pair of neutral S and Zr atoms in vacuum, lowest state identified, spin-unrestricted SCF by scalar-relativistic Hartree-Fock (remark: unlike r2SCAN's) => N_α − N_β at R = 1.2 Å 4, N_α − N_β at R = 1.5 Å 0.00, N_α − N_β at R = 1.6 Å 0.00
fluorinated (-111) surface of monoclinic HfO2 with 18.3 fluorine atoms per square nanometer, one impact of a neutral 25 eV Ar atom, incident along the normal, aimed at a point 0.1 Å from the highest Hf atom, on a line that passes 0.54 Å from F 1.8 Å above the top and 0.10 Å from Hf at the top, slab at 0 K, at the moment of the greatest force on the projectile by r²SCAN molecular dynamics (remark: one trajectory, not a mean) => projectile force F_proj 27.2 eV/Å, internuclear distance between the projectile and the closest F atom 1.58 Å, depth of the projectile relative to the highest host atom (positive below, negative above) -2.90 Å, instantaneous projectile kinetic energy 10.49 eV
am-In2O3, O atom (bonded to 4 In; 3.96 Å from the defect) at interstitial H (charge -1; as H on metal; nearest metals In at 1.9 Å, In at 1.9 Å, In at 2.7 Å, In at 2.7 Å and In at 3.4 Å) by r²SCAN (remark: such values missed their lab check; a learned potential made the glass; usually not the lowest form at this charge; includes a lasting rearrangement of the glass) => C_Q (e²qQ/h) of ¹⁷O -2.20 MHz, quadrupole asymmetry parameter η 0.48
single F-for-O substitution in an amorphous oxide with cation composition In:Ga:Zn = 5:1:6, O site coordinated by two Zn (1.99, 2.12 Å) and two In (2.05, 2.31 Å) in the pristine host, Fermi level at CBM, relative to ½F2 and ½O2 by HSE (remark: a learned potential made the glass; not checked against measurements; one site in one model; in a larger cell the conduction band may take its electrons; includes a lasting rearrangement of the glass) => ΔE_f (charge -1) 1.04 eV
half-monolayer (2×1) phase of O in triply coordinated sites on Mo(110), N atom (in C2H6N; bonded to 2 C, and to 2 Mo of the surface) of reacted Hf(NMe2)4 (split into C6H18HfN3 (on Mo and O) and C2H6N (on Mo)), surface coverage 0.89 nm⁻² by r²SCAN on r²SCAN+rVV10 geometries (remark: other products may be lower) => N Bader charge (ground state) -1.19 e, Bader charge on N in the core-hole state, including the charge of the hole -1.17 e, increase in the adsorbate's Bader electron population with the core hole (an overestimate of the charge transfer) 0.61
diamond cubic Si (Fd-3m), As on Si's site next to interstitial C, net spin 1 μB at charge 0 and 0 μB at charge -1 by HISS (remark: it has rearranged away from the named sites; this method missed its lab check) => (−/0) CTL above the VBM 1.09 eV, (−/0) CTL below the CBM 0.33 eV
4H-SiC (P63mc), interstitial P by HSE (remark: a lower state may be missing; a further charge may be stable; this method missed its lab check) => q_max (stable charge states) 3 e, lowest charge state that is stable -1 e
amorphous In-Ga-O with In:Ga = 3:1, O atom (bonded to 4 In; to 3 In without the defect; 2.58 Å from the defect) at interstitial H (charge -1; as a hydroxyl; nearest metals In at 2.5 Å, In at 2.5 Å, In at 2.8 Å, In at 3.0 Å and In at 3.1 Å) by HSE06 on r²SCAN geometries (remark: such values missed their lab check; a learned potential made the glass; it may ionize in a larger cell; metals trap two of the electrons, and in HSE06 such forms are almost never as stable as charge +1; includes a lasting rearrangement of the glass) => C_Q (e²qQ/h) of ¹⁷O -2.63 MHz
aqueous-phase [ReO2Cl2(OH)(H2O)], distorted octahedral singlet complex by B3LYP-D4/C-PCM with no outer waters => highest normal-mode frequency (harmonic) 3794 1/cm
zb-Ga0.75Sc0.25N:B with B on 12.5% of cation sites, cell and ions relaxed to zero stress, single Ga30Sc12B6N48 SQS cell by HSE06 on r²SCAN+rVV10 geometries (remark: not checked against measurements) => VBM relative to wurtzite, aligned at the anions -0.04 eV, CBO with respect to the wurtzite phase (anion-aligned, positive if higher than in wurtzite) -0.24 eV
GaAs, interstitial hydrogen complexed with an arsenic vacancy, charge +1, spin 1/2, about Cs symmetry, nucleus: As with 4 Ga at 2.44 to 2.46 Å, 2.46 Å from the atom with the most spin by PBEsol on HSE06 geometries (remark: this charge is never the stable one) => arsenic-75 quadrupolar coupling constant C_Q 23.9 MHz, N↑ − N↓ in the atom's Voronoi cell 0.063 electrons
pair of neutral Ca and V atoms in vacuum, lowest-energy state found, zero impact parameter, as a function of c.m. collision energy by scalar-relativistic Hartree-Fock (remark: not checked against measurements) => turning-point distance for a collision energy of 3 eV 2.137 Å, turning-point distance for a collision energy of 10 eV 1.603 Å, turning-point distance for a collision energy of 30 eV 1.269 Å, turning-point distance for a collision energy of 100 eV 0.950 Å, turning-point distance for a collision energy of 300 eV 0.709 Å, turning-point distance for a collision energy of 1000 eV 0.4864 Å
pristine platinum (111) surface, one impact of a neutral 6.8 eV Xe atom, projectile launched 45° from the normal, aimed to miss one top-layer platinum atom by 1.09 Å and another by 1.00 Å, 0 K substrate, taken when the projectile feels the strongest force by RPBE on r²SCAN geometries (remark: not checked against measurements; one trajectory, not a mean) => relative potential energy (reference: substrate at rest, projectile far from the surface) 3.89 eV
second transition state in the aqueous cleavage of the Si-N bond of Si(OH)2F-NHSiH3 (a cluster model of silicon nitride) by F⁻, 3 further explicit waters, etchant at 1 mol/L, associative path; at this point: H transfer by B3LYP-D4/C-PCM => Si–N_LG distance (LG: leaving group) 1.905 Å, imaginary frequency (absolute value) 977 1/cm
t-ZrO2 (101) slab in vacuum (P42/nmc, 5 cation layers), lattice allowed to relax in the film plane, areas evaluated as cut, nothing adsorbed, axes of the 3.6 × 3.6 × 5.2 Å cell by LDA on r²SCAN+rVV10 geometries (remark: not checked against measurements) => surface energy per unit area (mean of both faces) 1.16 J/m^2, energy with respect to the bulk monoclinic (P21/c) phase 383.2 meV per cation, bulk energy difference ΔE, parent phase minus monoclinic (P21/c) phase 54.7 meV per cation, absolute vacuum-level difference between the two surfaces 0.00 eV
reaction CHC* + O* → C2* + OH* on the Rh(211) surface by RPBE//rev-vdW-DF2 => E_a relative to separately adsorbed reactants 2.18 eV
gaseous SiCl3OC(CH3)(CHC(CH3)(O)) by PBE0-D3(BJ) => molecular dipole moment 8.15 D, ε_HOMO -7.67 eV, theoretical HOMO–LUMO separation 5.02 eV, vibrational energy at 0 K 314.2 kJ mol⁻¹, absolute entropy at 298 K and standard pressure 482 J/(mol K)
hydrogenated amorphous silicon carbonitride (a-SiCN:H, 39 at.% H, Si36N22C28H54 cell), reaction Si-N + H2 → Si-H + H-N of one molecule with one Si-N bond, N bound to 3 Si is displaced from Si with 3 N and 1 C ligands, at a single representative 1.78 Å bond forming Si–N–Si angles of 120° and 125° by transition-state theory on r²SCAN+rVV10 (remark: not checked against measurements; the glass is a bond-switching model; other bonds change too; the highest of 3 saddles; a higher saddle may lie on the way; no tunnelling or back reaction) => common logarithm of the preexponential factor A in s⁻¹ (T = 25 °C, zero-point contribution included) 10.6, base-10 logarithm of the unimolecular rate constant in s⁻¹ for reaction of the pre-reactive complex at 400 °C -6.7, reaction rate per bond at 400 °C in equilibrium with a gas reservoir at 1 bar (log10 of the value in s⁻¹) -11.2, common logarithm of the preexponential factor A in s⁻¹ (T = 400 °C, zero-point contribution included) 10.7, base-10 logarithm of the unimolecular rate constant in s⁻¹ for reaction of the pre-reactive complex at 900 °C 0.5, reaction rate per bond at 900 °C in equilibrium with a gas reservoir at 1 bar (log10 of the value in s⁻¹) -3.8
one iodine atom incorporated on the iridium sublattice of IrAl at 4.4 Å below the Al/Ir-terminated (110) face by rev-vdW-DF2 (remark: this method missed its lab check on pure metals) => I_Ir defect formation energy with chemical potentials fixed by gas-phase HI minus ½ H2 for I and the elemental solid for Ir 6.70 eV
α-Al2O3 (R-3c), oxygen-site arsenic, 1E20 defects/cm3 of charge +5, As shifted off its lattice site (interstitial-like, adjacent vacancy), no phonon scattering by carriers, direction-averaged by r²SCAN + T-matrix and Boltzmann transport (remark: this method missed its lab check on dopants that give free carriers; the defect's scattering is probably a little low) => reduction in lattice thermal conductivity at 300 K 45 %, 1/κ_defective − 1/κ_pristine at 300 K 21 m K/kW
gas-phase reaction WCp(CO)2(NO) → WCp(CO)2 + NO by PBE0-D3(BJ) (remark: not checked against measurements; a ground state's spin is unsure) => DH_298 (bond dissociation enthalpy) 391.5 kJ mol⁻¹, ΔS(298 K, 1 bar) for the reaction 190 J/(mol K)
cubic LuH2, relaxed using the r2SCAN functional by LAK => ρ₀ × λ, isotropic constant electron mean free path 13.9 ×10⁻¹⁶ Ω m²
pair of neutral N and Pd atoms in vacuum, lowest state found, referenced to the free atoms by scalar-relativistic MP2 (remark: not checked against measurements) => interaction potential at an internuclear distance of 1 Å 36.00 eV, interaction potential at an internuclear distance of 1.1 Å 20.07 eV, interaction potential at an internuclear distance of 1.2 Å 10.35 eV, interaction potential at an internuclear distance of 1.3 Å 4.395 eV, interaction potential at an internuclear distance of 1.4 Å 1.170 eV, interaction potential at an internuclear distance of 1.5 Å -0.542 eV
gas-phase reaction Al(N(CH3)2)2(MeCp) → AlH(N(CH3)2)(MeCp) + CH3NCH2 by ωB97M(2)//PBE0-D3(BJ) (remark: the same calculation in ωB97M-V missed its lab check on main-group barriers) => ΔH‡_298 (single step) 180.5 kJ mol⁻¹
non-crystalline In–Ga–Zn oxide with [In]:[Ga]:[Zn] = 2:1:1, O atom (bonded to 2 In and 1 Zn at 1.98 to 2.20 Å), melt-quench model no. 1, without defects by r²SCAN with semicore states (remark: such values missed their lab check; a learned potential made the glass) => C_Q (e²qQ/h) of ¹⁷O 1.86 MHz
the reaction TiCpCl2* + AlH(CH3)2Cl* → Ti(CH3)CpCl2* + AlH(CH3)Cl* on Al-terminated γ-TiAl(110) by r²SCAN+rVV10//rev-vdW-DF2 (remark: this method puts whole depositions too far uphill; the energy of spin polarization is rev-vdW-DF2's; a bond is so stretched that an adsorbate may be little more than its pieces; the slab's lower magnetic state isn't used) => ΔE of reaction with adsorbates at infinite separation 0.69 eV
reaction Al(N(CH3)2)2(EtCp)* → Al(N(CH3)2)(EtCp)* + N(CH3)2* on Al/Co-terminated CoAl(110) by RPBE//rev-vdW-DF2 (remark: this method puts whole depositions too far uphill) => ΔE of reaction with adsorbates at infinite separation -0.16 eV
α-GeSe, interstitial copper by DD-RSH-CAM => nearest-neighbor Cu-Ge distance (charge state +1) 2.38 Å, nearest-neighbor Cu-Ge distance (charge state -1) 2.39 Å
RuAl (Pm-3m), self-supporting film (orientation (100), thickness 1.04 nm), 7 atomic layers, symmetric Al termination by RPBE on rescaled r²SCAN geometries (remark: this method missed its lab check on elements' work functions) => WF 3.14 eV
Ru(0001), with a quarter layer of O in hcp hollows (2×2), after adsorbing 4.0 Cl per nm², reaction 1/2 Cl2(g) → Cl(surface), 1.01 nm² cell by rev-vdW-DF2//r²SCAN+rVV10 (remark: r2SCAN+rVV10 missed its lab check; a rebuilt layer, which a real surface needn't reach) => integral reaction energy at this coverage, averaged from zero coverage -2.12 eV
Sr2Pd3P3 (Immm), crystal structure from r²SCAN, cell edges a, b, c in order of increasing length by GGA-PBEsol => mean Fermi velocity v_F 5.12 ×10⁵ m/s
bare W(110), tricarbonyl(trimethylenemethane)ruthenium adsorbed on a full inhibitor layer of aniline (bound by aniline → C6H6N* + ½ H2; 2.0 per nm²), 1.48 nm² cell by rev-vdW-DF2//r²SCAN+rVV10 (remark: not checked against measurements; the adsorbed molecule has taken so much charge that it has all but reacted) => molecular E_ads, negative for exothermic adsorption -4.49 eV